Calculations on a shorted capacitor of polar (Pca21) ZrO2 (001) between Mo(110) electrodes (8 cation planes thick, bcc Mo strained to fit the film, abrupt single-domain model, polarization counted from cubic fluorite, polarized from bottom to top, with one O moved from the film's outermost layer into the electrode at the top interface, one per 80 Å², neutral cell, planes counted from the interface that the polarization points away from) with r2SCAN+rVV10 (remark: not checked against measurements) yield a local cation–anion polar displacement normal to the interface at cation plane 2 of 0.28 Å, a local cation–anion polar displacement normal to the interface at cation plane 3 of 0.29 Å, a local cation–anion polar displacement normal to the interface at cation plane 4 of 0.29 Å, a local cation–anion polar displacement normal to the interface at cation plane 5 of 0.30 Å, a local cation–anion polar displacement normal to the interface at cation plane 6 of 0.30 Å and a local cation–anion polar displacement normal to the interface at cation plane 7 of 0.30 Å. Calculations on a shorted FeCAP made of (001)-oriented Pca21 Hf₀.₅Zr₀.₅O₂ and Mo(110) electrodes (8 cation planes thick, ordered alloy, bcc Mo strained to fit the film, abrupt single-domain model, polarization counted from cubic fluorite, with Hf in place of all the outermost cations at its top interface, polarized away from the top interface, planes counted from the interface that the polarization points away from) with r2SCAN+rVV10 (remark: not checked against measurements) yield a local cation–anion polar displacement normal to the interface at cation plane 2 of 0.27 Å, a local cation–anion polar displacement normal to the interface at cation plane 3 of 0.29 Å, a local cation–anion polar displacement normal to the interface at cation plane 4 of 0.29 Å, a local cation–anion polar displacement normal to the interface at cation plane 5 of 0.29 Å, a local cation–anion polar displacement normal to the interface at cation plane 6 of 0.30 Å and a local cation–anion polar displacement normal to the interface at cation plane 7 of 0.29 Å. Calculations on a Pca2_1 Hf₀.₅Zr₀.₅O₂(111) ferroelectric capacitor with Pt(111) electrodes under short-circuit boundary conditions (6 cation planes thick, ordered alloy, fcc Pt strained to fit the film, abrupt single-domain model, polarization counted from cubic fluorite, with 1 O removed for each outermost cation at its top interface, polarized away from the top interface, planes counted from the interface that the polarization points away from) with r2SCAN+rVV10 (remark: not checked against measurements) yield a local cation–anion polar displacement normal to the interface at cation plane 2 of 0.19 Å, a local cation–anion polar displacement normal to the interface at cation plane 3 of 0.20 Å, a local cation–anion polar displacement normal to the interface at cation plane 4 of 0.21 Å, a local cation–anion polar displacement normal to the interface at cation plane 5 of 0.21 Å and a local cation–anion polar displacement normal to the interface at cation plane 6 of 0.27 Å. Calculations on a shorted capacitor of polar (Pca21) Hf0.5Zr0.5O2 (001) between N-ended TiN(111) electrodes (8 cation planes thick, ordered alloy, rock-salt TiN strained to fit the film, abrupt single-domain model, polarization counted from cubic fluorite, with 1 O removed for each outermost cation at its top interface, polarized away from the top interface, planes counted from the interface that the polarization points away from) with r2SCAN+rVV10 (remark: not checked against measurements) yield a local cation–anion polar displacement normal to the interface at cation plane 2 of 0.36 Å, a local cation–anion polar displacement normal to the interface at cation plane 3 of 0.37 Å, a local cation–anion polar displacement normal to the interface at cation plane 4 of 0.38 Å, a local cation–anion polar displacement normal to the interface at cation plane 5 of 0.38 Å, a local cation–anion polar displacement normal to the interface at cation plane 6 of 0.40 Å and a local cation–anion polar displacement normal to the interface at cation plane 7 of 0.41 Å. Calculations on a Pca2_1-phase Hf₀.₅Zr₀.₅O₂(001) slab between two ZrN(001) contacts held at the same potential (8 cation planes thick, ordered alloy, rock-salt ZrN strained to fit the film, abrupt single-domain model, polarization counted from cubic fluorite, polarized from bottom to top, with one O moved from the film's outermost layer into the electrode at the bottom interface, one per 53 Å², neutral cell, planes counted from the interface that the polarization points away from) with r2SCAN+rVV10 (remark: not checked against measurements; the defect may be spread over several sites) yield a local cation–anion polar displacement normal to the interface at cation plane 2 of 0.37 Å, a local cation–anion polar displacement normal to the interface at cation plane 3 of 0.30 Å, a local cation–anion polar displacement normal to the interface at cation plane 4 of 0.30 Å, a local cation–anion polar displacement normal to the interface at cation plane 5 of 0.31 Å, a local cation–anion polar displacement normal to the interface at cation plane 6 of 0.30 Å and a local cation–anion polar displacement normal to the interface at cation plane 7 of 0.30 Å. With r2SCAN+rVV10, we obtain for the TiN/o-ZrO₂/TiN stack in short circuit ((001)-oriented Pca2_1 film, Ti-terminated (111) electrodes) (8 cation planes thick, rock-salt TiN strained to fit the film, abrupt single-domain model, polarization counted from cubic fluorite, with 1/2 O removed and 1/2 N added for each outermost cation at its top interface, polarized toward the top interface, planes counted from the interface that the polarization points away from) (remark: not checked against measurements) a local cation–anion polar displacement normal to the interface at cation plane 2 of 0.23 Å, a local cation–anion polar displacement normal to the interface at cation plane 3 of 0.24 Å, a local cation–anion polar displacement normal to the interface at cation plane 4 of 0.25 Å, a local cation–anion polar displacement normal to the interface at cation plane 5 of 0.25 Å, a local cation–anion polar displacement normal to the interface at cation plane 6 of 0.24 Å and a local cation–anion polar displacement normal to the interface at cation plane 7 of 0.21 Å.